Simulation summary

We ran RPBE//rev-vdW-DF2 on splitting of Ti(NH)I* into TiI* + NH* on the mixed nitrogen/titanium-terminated TiN(100) surface and found that its activation barrier relative to the adsorbed reactant is 2.44 eV.
We ran DFT-PBEsol on ZrO$_{2}$:Ge (Pca2₁, Ge on 6.25% of cation sites) ((001) layer strained biaxially by -3%, random alloy modelled by a single Zr$_{30}$Ge$_{2}$O$_{64}$ SQS, no domain walls, long axis as 1 and polarization direction as 3, fluorite taken as the nonpolar reference) (remark: not checked against measurements) and found that its C$_{44}$ is 82 GPa, its C$_{55}$ is 87 GPa and its C$_{66}$ is 135 GPa.
When the dissociative (e,2e) ionization of gas-phase MgH(NH$_{2}$) to NH$_{2}$⁺ and neutral MgH is calculated with r2SCAN-D4//ωB97X-D3(BJ) (remark: not checked against measurements), the minimum energy thermochemically required for the reaction at 0 K is 14.46 eV.
We ran transition-state theory on optB88-vdW//r2SCAN+rVV10 on the reaction O-H* + Mo(cht)(CO)3 → O-Mo(CO)3(cht·H)* (Mo(cht)(CO)3 = tricarbonyl(cycloheptatriene)molybdenum) at a full inhibitor layer of bis(dimethylamino)dimethylsilane (bound by SiMe2(NMe2)2 + H* → SiC4H12N* + C2H7N; 2.1 per nm²) on amorphous SiO2 with 4.1 OH per nm² (1.45 nm² cell, gas at 10 Pa) (remark: not checked against measurements; one patch of a glass that a learned potential made; the slab has a lower form; with estimated vibrations) and found that its log10 of the first-order rate constant for reaction of the adsorbed species, in s⁻¹, at 250 °C is -3.1.
When a free-standing (110) film of 6 cation layers cut from monoclinic (P21/c) ZrO2 (bare) is calculated with one-shot HSE06 on r2SCAN+rVV10 orbitals and geometries (remark: not checked against measurements; the k-mesh can miss a band edge), the ionisation energy (mean of both faces) is 6.82 eV, the E$_{ea}$ averaged over the two sides is 1.48 eV and the calculated bandgap (counting any surface states) is 5.33 eV.
We ran r2SCAN+rVV10 on the reaction Si-C + HF → Si-F + H-C of one molecule with one Si-C bond in hydrogenated amorphous silicon carbon nitride (SiCN:H) with 39 at.% H (model composition Si$_{36}$N$_{22}$C$_{28}$H$_{54}$) (at one 1.91 Å bond picked as typical, with the attacked Si bonded to 1 N and 3 C, and the leaving C to 4 Si at angles of 99°, 102° and 108° to the bond, with the molecule beside it, before it reacts) (remark: the glass is a bond-switching model) and found that its Bader charge on the attacked Si atom is 2.84 e, its Bader effective charge of the departing C atom is -2.73 e, its AIM charge on the fluorine atom from the reactant molecule is -0.80 e and its atoms-in-molecules (AIM) net charge of the transferred hydrogen is 0.71 e.
We ran ωB97M-V//ωB97X-D3(BJ) on the gas-phase electron–TiF$_{2}$(NH$_{3}$) collision process yielding the TiF(NH$_{3}$)⁺ fragment ion, a neutral F atom and 2 free electrons (remark: not checked against measurements) and found that its minimum energy thermochemically required for the reaction at 0 K is 12.34 eV.
When the dissociation of adsorbed HCO into adsorbed CO and adsorbed H on the Ru/Si-terminated (110) surface of CsCl-type RuSi is calculated with RPBE//rev-vdW-DF2 (remark: not checked against measurements), the reaction energy for separately adsorbed reactants and products is -1.08 eV.
We ran rev-vdW-DF2 on the reaction cyclo[CCHCH(O)CHCHCH]* + O* → cyclo[CCCH(O)CHCHCH]* + OH* on Rh(211) (remark: not checked against measurements) and found that its reaction energy for separately adsorbed reactants and products is -0.54 eV.
We ran scalar-relativistic LDA on an isolated system of one neutral beryllium atom and one neutral boron atom (lowest-energy state found, with respect to the isolated atoms) (remark: not checked against measurements) and found that its interatomic potential at 0.6 Å is 45.40 eV, its interatomic potential at 0.7 Å is 30.54 eV, its interatomic potential at 0.8 Å is 21.28 eV, its interatomic potential at 0.9 Å is 14.63 eV, its interatomic potential at 1 Å is 9.637 eV and its interatomic potential at 1.1 Å is 5.881 eV.
When the reaction OH(surface) + HBr(g) → Br(surface) + H2O(g) on a-HfO$_{2}$, initial OH density 6.7 nm⁻², OH → Br exchange 0.8 nm⁻² (1.20 nm² surface cell) is calculated with r2SCAN+rVV10 (remark: not checked against measurements; one patch of a glass that a learned potential made), the cumulative average reaction energy up to this coverage, starting from zero is -0.73 eV.
When model 2 of the a-SiO$_{2}$/a-InGaZnO$_{4}$ interface with a nearby O vacancy and added N (1.8 Å from interface 2 on the amorphous SiO$_{2}$ side) is calculated with DFT-HSE06 (remark: one site in one model), the net spin magnetic moment in charge state +3 is 2 Bohr magnetons, the nearest-neighbor distance of the N atom, to O, charge state +3 is 1.223 Å, the intrinsic atomic orbital charge, N atom, q = +3 is -0.11 e and the max. Hirshfeld spin per atom (N, q = +3) is 1.09 Bohr magnetons.